## fluorine transfer from adsorbed SiClF₂ to the Si-terminated HfSi(210) surface (b < c < a setting) to form adsorbed SiClF
r2SCAN+rVV10//rev-vdW-DF2 results
remark: the same calculation in rev-vdW-DF2 missed its lab check
activation energy (E_a) relative to the adsorbed reactant state: 0.42 eV

## bixbyite In2O3 (space group Ia-3), Sn on In's site next to interstitial F, in its lowest form at each charge
r²SCAN results
remark: not checked against measurements
relaxation volume ΔV_rel of the 0 charge state: 3.9 Å^3
min. slope of formation energy vs. (001) biaxial tensile strain across orientational variants of the defect, charge 0: -50 meV/%
(dE_f/dε_∥)_max over orientations, (001) biaxial strain, tension positive, q = 0: -33 meV/%
dE_f/dε for uniaxial stress ∥ [110] (ε > 0 in tension, q = 0, min. over orientations): -45 meV/%
strain sensitivity of the defect formation energy under [110] uniaxial tensile stress, signed maximum over orientations (q = 0): 17 meV/%

## clean Al(111), ordered monolayer of the alkyne C10H18 (R-C≡CH → RCC* + ½ H2, R = octyl), 1-molecule cell, 4.84 molecules/nm²
rev-vdW-DF2 results
remark: this kind of calculation missed its lab check; such tilts were far too large
θ_tilt of the chains (vs surface normal): 36 degrees

## elementary step Al(CH₃)₂Cl* → Al(CH₃)₂* + Cl* on Al₃Sc(111) (Al/Sc termination, I precoverage 5.2 nm⁻²), cell cross-section 1.16 nm^2
r2SCAN+rVV10//rev-vdW-DF2 results
remark: the same calculation in rev-vdW-DF2 missed its lab check on clean surfaces' barriers; the saddle has no imaginary mode on a rigid slab; any barrier to entering the layer is left out
E_TS − E(gas-phase reactant): -0.51 eV

## a-SiO₂ (4.1 OH/nm²), band of the bend of OH bonded to Si (mixed with the motion of the slab's own bonds; the 3rd highest in wavenumber of 3 such; one mode per cell) at the reacting site before the step O-H* + O-Hf(OH)3* → (O)2Hf(OH)2* + H2O (earlier: HfCl4 binds at O-H and loses Cl as HCl, then H2O replaces the grafted group's Cl with OH, releasing HCl (three times)), supercell cross-section 1.5 nm²
GGA-PBEsol results
remark: such values missed their lab check in r2SCAN+rVV10; one small patch, and a learned potential made the glass
harmonic wavenumber: 831 cm⁻¹

## IrO₂ (iridium(IV) oxide) (space group P4₂/mnm), Ga solute, chemical-potential range limited by precipitation of the pure elements or by vacancies forming spontaneously, without other compounds as competing phases
PBEsol on r2SCAN geometries results
remark: the same calculation in r2SCAN missed its lab check
equilibrium E_a for Ir-vacancy-assisted diffusion from the ground-state site, Ir-rich: 7.75 eV
equilibrium E_a for Ir-vacancy-assisted diffusion from the ground-state site, O-rich: 5.09 eV

## amorphous InGaZnO4 with 6.9 OH per nm², band of the Ga-O stretch of OH bonded to Ga (the lower in wavenumber of 2 such; one mode per cell) at the reacting site before the step O-H* + O-ZnEt* → (O)2Zn* + C2H6 (earlier: ZnEt2 binds at O-H and loses Et as C2H6), 1.2 nm² cell
r2SCAN+rVV10 results
remark: not checked against measurements; one small patch, and a learned potential made the glass
infrared intensity I_⊥ (per cell, field perpendicular to the surface plane): 19 km/mol

## anatase TiO₂ supercell of 16 formula units with 1 Dy and 1 Ta substituting for Ti, lowest-energy config. found, stress = 0, SG P1, ideal anatase axes, a ≤ b, single domain, const. strain, T = 0 K
LDA results
remark: the same calculation in r2SCAN+rVV10 missed its lab check; a very soft mode makes the permittivity uncertain along one axis; the cell is polar, so this may be a frozen ferroelectric's response
minimum principal static relative permittivity: 24.9
intermediate principal value of the static permittivity tensor: 49.6
maximum static dielectric eigenvalue ε_max: 110

## unsupported (010) nanosheet comprising 6 cationic layers of orthorhombic Pca21-ZrO₂, polar axis along c, 2×1 cell, no passivation, 1 Zr replaced by La with 1 interstitial H per 54 Å² cell, dopants in the second cation layer from the surface
r2SCAN+rVV10 results
remark: not checked against measurements
effective coordination number averaged over La sites: 6.8
average length of the bonds formed by lanthanum: 2.440 angstrom
mean net atomic charge of La from Bader analysis: 2.17 e
closest La···H contact distance: 3.06 angstrom
average change in bond vectors far from the dopants: 0.02 angstrom

## γ-InSe in space group R3m with P on 2% of its Se sites, N(P) = 3.4×10²⁰ cm⁻³, bulk layered material, dopants in the neutral charge state, periodically repeated, on the site beside 3 In below the midplane of its layer (along z), pristine-host r2SCAN+rVV10 cell, 3m point symmetry, without SOC
r2SCAN on r2SCAN+rVV10 geometries results
remark: not checked against measurements; another form is close in energy, and other methods may prefer it
number of free holes per dopant atom: 1

## the gas-phase abstraction Nb(CH3)3Cl2 + O → Nb(CH2)(CH3)2Cl2 + OH
PW6B95-D3(BJ)//ωB97X-D3(BJ) results
remark: the same calculation in ωB97M-V missed its lab check on activation energies
enthalpic barrier at 298 K from infinitely separated reactants along the triplet reaction path: 4.7 kJ mol⁻¹

## Hf_Mg-doped MgZnO₂ (Pmc21) at 6.25% site fraction, 1.3×10²¹ Hf/cm³, chemically ordered alloy, periodic neutral impurities, r2SCAN lattice of the undoped host, spin-orbit coupling neglected
TASK on r2SCAN geometries results
remark: the same calculation in HSE06 missed its lab check
theoretical dopant-induced band-gap change ΔE_g between host-derived band edges: -0.208 eV

## NiCl₂ + H₂S → NiH(SH)Cl₂ (gas phase, oxidative addition)
ωB97X-D3(BJ) results
remark: spin-contaminated; a species has a lower, rearranged form
Hirshfeld (stockholder) charge of nickel in the product: 0.20 e

## amorphous 2:3:1 indium-gallium-zinc oxide, O atom (bonded to 1 In, 1 Ga and 1 Zn; 3.14 Å from the defect) at an O vacancy (charge +2; the missing O was bonded to 1 In and 2 Ga; nearest metals In at 1.9 Å, Ga at 2.5 Å, Ga at 2.6 Å, Ga at 3.0 Å and Ga at 3.3 Å)
r²SCAN results
remark: such values missed their lab check; a learned potential made the glass
oxygen-17 quadrupolar coupling C_Q: -2.18 MHz
asymmetry η_Q of the quadrupole coupling tensor: 0.65

## decomposition of adsorbed SiH₂Cl₂ to adsorbed SiHCl₂ and adsorbed H on silicon-terminated C54 TiSi₂(111) with 5.9 preadsorbed iodine atoms per square nanometer, cell cross-section 1.36 nm^2
rev-vdW-DF2 results
remark: not checked against measurements; the surface itself rearranges; the layer rearranges into a lower form than its reference; an adsorbed state may be short-lived; the layer has a lower arrangement that the search missed
ΔE_r (each adsorbed species calculated separately): 0.15 eV

## bare w-ZnO(101̄0), surface Zn atom (bonded to 3 O, and to Cl of the adsorbate; level with the adsorbate-free surface's top heavy atom; one of 3 alike) beside the adsorbed product of the step SiCl3* → SiCl2* + Cl* (earlier: Si2Cl6 dissociates at its bond to SiCl3; SiCl3 = trichlorosilyl), 0.75 nm⁻² coverage
PBEsol ΔSCF on r2SCAN+rVV10 geometries results
remark: its lab check passed, but had no case like this; the product may have lower forms
Zn 2p3/2 relative binding energy (substrate line set to zero): 0.25 eV